Calculated properties

Compound, Symmetry, Functional, 3d orbital population per Fe atom (occupied states), E_F-referenced center of mass of the occupied Fe 3d partial DOS [eV], 5d orbital population per Au atom (occupied states), E_F-referenced center of mass of the occupied Au 5d partial DOS [eV]
FeAu5, P-62m, r²SCAN, 6.5, -3.41, 9.7, -4.52